adsorbed AlFI on Al/Co-terminated CoAl(110) | optB88-vdW//rev-vdW-DF2 (remark: the same calculation in rev-vdW-DF2 missed its lab check; a bond is so stretched that an adsorbate may be little more than its pieces; some starts fell apart, so it may be short-lived) | reaction energy to form it from solid aluminum and gaseous HF, HI and H2: -4.90 eV
alpha-alumina, O-site vacancy, charge +1, spin 1/2, about C2 symmetry, nucleus: O with 4 Al at 1.84 to 2.01 Å, 1.95 Å from the atom with the most spin, mean of 2 alike | r²SCAN on HSE06 geometries | nuclear quadrupole coupling constant of ¹⁷O: 2.85 MHz | spin density integrated over the atom's Voronoi cell: 0.030 electrons
the reaction Cu(CH3C(O)CHC(CH2)O)(P(CH3)3)* → Cu(P(CH3)3)* + CH3C(O)CHC(CH2)O* on Al-terminated θ-CuAl2(001) | harmonic transition-state theory on rev-vdW-DF2 (remark: this method missed its lab check on barriers; no saddle was found on the path; a reactant or product has no intact minimum) | log10(k_rev/s⁻¹) at 300 °C, per site at unit coverages: 3.0
an extra Ru atom in porous organosilicate glass (SiCOH) with two methyl groups to three Si, Fermi level at mid-gap | r²SCAN+rVV10 on r²SCAN geometries (remark: not checked against measurements; the glass is a bond-switching model) | thermodynamically stable charge state: 0.00 e
5-atom Sn cluster on clean W2N(001) in the tetragonal β-Mo2N structure type, lowest total energy among the structures sampled, no cluster-surface reaction | RPBE (remark: the same calculation in r2SCAN+rVV10 missed its lab check; the surface is metastable, as it has a lower form; the flat form isn't level) | binding energy per atom relative to isolated adatoms (positive = bound): -0.24 eV | dissociation energy for loss of one atom as an isolated adatom: -0.21 eV | Eb = (E_slab + n E_atom − E_cluster/slab)/n: 3.69 eV | fragmentation energy, N → 3 + 2 atoms, both fragments adsorbed: 0.52 eV
elementary step COOH* + * → COH* + O* on Ru(10-15) | r²SCAN+rVV10//rev-vdW-DF2 (remark: not checked against measurements) | reaction energy at infinite separation of the adsorbed species: -0.69 eV
shorted metal-ferroelectric-metal structure of Pca2_1 HfO2(001) with Ru(0001) as top and bottom electrodes, 8-cation-plane film, Ru (hcp) strained to match, abrupt contacts, single-domain state, P vs. cubic fluorite | PBEsol on r²SCAN+rVV10 geometries (remark: the same calculation in r2SCAN+rVV10 missed its lab check; the electrode is strained by up to 6.4%; includes any change in the interface's bonding) | change in electron barrier height on polarisation reversal (pointing away from the electrode minus towards it): -0.19 eV
β-Si3N4(0001) facet functionalized with F at 6.0/nm² and NH at 6.0/nm², etch step (*N)SiF3 + CHF3(g) → *N(CHF2) + SiF4(g) (CHF3 breaking the last Si-N back bond; once the site has reacted with 2 HF), periodic surface cell, 1.50 nm² in area | transition-state theory on rev-vdW-DF2//r²SCAN+rVV10 (remark: r2SCAN+rVV10 missed its lab check on barriers; a lower path may exist) | log10 r (r in s⁻¹ per free site) from the gas phase at 1 Torr, 25 °C: -47.4 | log10 r (r in s⁻¹ per free site) from the gas phase at 1 Torr, 250 °C: -26.8 | log10 r (r in s⁻¹ per free site) from the gas phase at 1 Torr, 600 °C: -15.5 | log10 k (k in s⁻¹) at 25 °C, starting from the adsorbed state: -41.0 | log10 k (k in s⁻¹) at 250 °C, starting from the adsorbed state: -18.7 | log10 k (k in s⁻¹) at 600 °C, starting from the adsorbed state: -6.8
surface-fluorinated rutile SnO2(110) with F in terminal (4.7 nm⁻²) and bridging (4.7 nm⁻²) sites, plus 2 F in place of each of 0.8 O atoms per nm², periodic surface cell, 1.29 nm² in area | r²SCAN+rVV10 (remark: a rebuilt layer, which a real surface needn't reach; sensitive to the slab's thickness) | change in the vacuum level from the unmodified surface, with potentials aligned deep in the slab: -0.29 eV
gas-phase reaction NO → N + O | a collision-limit estimate on ωB97M-V//PBE0-D3(BJ) with Lindemann falloff (remark: not checked against measurements; unsure, as CCSD(T) disagrees) | log10 of the upper-bound rate coefficient in s⁻¹ (300 °C, 100 Pa N2 buffer gas): -50.8
BiPtSe (P213), r2SCAN structure | r²SCAN + SOC | average Fermi velocity: 4.82 ×10⁵ m/s
wurtzite-type AlN doped with hafnium on 4.17% of the cation sites and carbon on 4.17% of the anion sites, σ = 0, monodomain, single SQS configuration, Al46Hf2C2N46 | r²SCAN (remark: the same calculation in r2SCAN+rVV10 missed its lab check) | piezoelectric coefficient d33: 7.1 pm/V | piezoelectric coefficient d31: -2.7 pm/V | piezoelectric coefficient d15: -2.1 pm/V | effective piezoelectric coefficient d33,f of a clamped film along c: 5.45 pm/V